DFT results

Q: What does LDA (VWN) give for MoReS4 [#12]?
A: The electronic DOS in a window of about ±0.4 eV centered on the Fermi energy is 0.409 states/eV per atom.

Task: estimate the r²SCAN result for Hg3Li(0001) [#194] (t_film = 9.6 Å).
Answer: calculated E_gap 0.00 eV
Experimentally, bulk Hg3Li (DO_19, P63/mmc) has a band gap of 0 eV (a metal, no gap).

Task: estimate the GGA-PBEsol result for Hf2NbO16TaTi4 [#44].
Answer: total magnetic moment per atom 0.08 μB per atom

Task: estimate the SevenNet-l3i5 (machine-learned potential) result for a F_i^{0} center in AsF6Li [#148] (relative to the pure elements, supercell of 32 atoms).
Answer: defect formation enthalpy ΔH_f 1.34 eV

Q: What does GGA-PBEsol give for a Co_Fe center (14-fold site) in Al2CFe6 [#123] (on 1 of 24 sublattice sites)?
A: The electronic DOS in a window of about ±0.4 eV centered on the Fermi energy is 0.815 states/eV per atom, the spin polarization near E_F is -38.48 %, the net spin magnetization integrated over the cell is 38.03 μ_B and the max. atomic spin moment m_s is 2.213 μ_B.

Q: What does DFT-LDA give for a nanosheet of ClPZn2?
A: The electron affinity is 4.34 eV.

Task: estimate the rev-vdW-DF2 result for a sheet of GeC [P63/mmc] (1 layer).
Answer: calculated direct band gap 2.029 eV

Q: What does GGA-PBEsol give for Ni3Pd(110) [#47] (t_film = 4.1 Å)?
A: The workfunction is 5.17 eV.

Q: What does PET-OMat-S (machine-learned potential) give for a V_Zn^{0} center (site 1 of 2) in MgO3Zn2 [#4] (relative to the pure elements, supercell of 24 atoms)?
A: The defect formation enthalpy ΔH_f is 5.59 eV.

Task: estimate the r²SCAN result for a Si_Al center in Al (on 1 of 27 sublattice sites).
Answer: electronic DOS in a window of about ±0.4 eV centered on the Fermi energy 0.397 states/eV per atom

Task: estimate the PBEsol+D3 result for a nanosheet of Ga2SeTe [#160] (2-layer-thick film) (remark: doubtful).
Answer: ionization potential (IP) 4.65 eV

Q: What does GFN1-xTB (tight binding) give for a neutral S vacancy (site 3 of 4) in WMo3S8 [Pmm2] (24-atom cell) (remark: doubtful: it relaxed to a cell whose proportions differ from the given one's by over 8%)?
A: The calculated widest DOS gap near the Fermi level E_F is 0.528 eV and the calculated occupied-unoccupied gap is 0.528 eV.

Q: What does PBE+D3(BJ) give for zinc-blende GaN [#216]?
A: The calculated widest DOS gap near the Fermi level E_F is 1.624 eV and the calculated occupied-unoccupied gap is 1.624 eV.
In experiments on it, the band gap is 3.3 eV (zincblende, 0 K, direct).

Task: estimate the GGA-PBE result for GeN2OSi(010) [#8] (t_film = 6.0 Å).
Answer: calculated E_gap 1.74 eV

Task: estimate the GGA-PBE result for the (11-20) surface of Li5Cl3Br2 [R-3m] (3.6 Å film).
Answer: ionization potential (IP) 6.82 eV

Task: estimate the MACE-MPA-0 (machine-learned potential) result for a neutral O interstitial in TaNbC2 [R-3m] (28-atom cell, from the pure elements).
Answer: defect formation enthalpy ΔH_f 2.27 eV